NaLaRuH6 (F-43m) by PET-OMAD-S (machine-learned potential) -> lowest optical phonon at the zone centre (negative if imaginary) 129.3 cm⁻¹
Fe2YSiP (#107) by MACE-MPA-0 (machine-learned potential) -> lowest optical phonon at the zone centre (negative if imaginary) 136.5 cm⁻¹
HfK2TeO6 (#225), -1.2% axial strain in the [001] direction by DFT-PBEsol -> lowest optical phonon at the zone centre (negative if imaginary) 119.7 cm⁻¹, mean electronic relative permittivity 4.220, long-wavelength refractive index (mean over directions) 2.054, birefringence (extraordinary less ordinary index) -0.006
PdLa2Mg2 (#139), (001)-plane biaxial strain: +3% by DFT-HSE06 -> lowest optical phonon at the zone centre (negative if imaginary) 48.02 cm⁻¹
SnBaSSe (#25) by PET-OMat-S (machine-learned potential) -> lowest optical phonon at the zone centre (negative if imaginary) -83.75 cm⁻¹
Sn4Ni2Pd (#166), at p = 8 GPa by DFT-PBEsol -> lowest optical phonon at the zone centre (negative if imaginary) 92.26 cm⁻¹
K2SeCl4 (I4/mmm), on the lattice of K2TeCl4 by PBE0 -> lowest optical phonon at the zone centre (negative if imaginary) 51.21 cm⁻¹
CaIrO3-type MgSiO3 by rigid-ion Morse (force field) -> lowest optical phonon at the zone centre (negative if imaginary) 140.7 cm⁻¹
ordered Mg0.875Zn0.125 (#225) by PET-MAD-S 1.6 (machine-learned potential) -> lowest optical phonon at the zone centre (negative if imaginary) 86.46 cm⁻¹
RhNaCs2F6 (#225), (001)-plane biaxial strain: +4.5% by DFT-r2SCAN -> lowest optical phonon at the zone centre (negative if imaginary) 66.30 cm⁻¹, mean electronic relative permittivity 2.411, long-wavelength refractive index (mean over directions) 1.553, birefringence (extraordinary less ordinary index) -0.006
CrRu2Ga (Fm-3m) by DFT (LDA) -> lowest optical phonon at the zone centre (negative if imaginary) 193.0 cm⁻¹
Cd3Se2Te (P3m1), +3% biaxial strain in the (0001) plane, other dimensions held by bond-order (force field) -> lowest optical phonon at the zone centre (negative if imaginary) 26.70 cm⁻¹
PbSiO3 (#221), -4.5% biaxial strain in (001), no Poisson relaxation by DFT-r2SCAN -> lowest optical phonon at the zone centre (negative if imaginary) 150.1 cm⁻¹, mean electronic relative permittivity 5.479, long-wavelength refractive index (mean over directions) 2.341; vs lab value: unstrained PbSiO3 (monoclinic): refractive index 1.961 (at 589 nm, anisotropic crystal)
Al4YSr (#216) by DFT-HSE06 -> lowest optical phonon at the zone centre (negative if imaginary) 143.0 cm⁻¹
KCd4Sb3 (P4/mmm) by MACE-MPA-0 (machine-learned potential) -> lowest optical phonon at the zone centre (negative if imaginary) 21.54 cm⁻¹
NiRhMo2 (#139) by DFT-PBEsol -> lowest optical phonon at the zone centre (negative if imaginary) 139.6 cm⁻¹, resistivity from phonons at 300 K (in the basal plane) 16.88 μΩ cm, resistivity from phonons at 300 K (along c) 30.71 μΩ cm, electron-phonon coupling constant λ 0.709, electrons' mean free path at 300 K 5.412 nm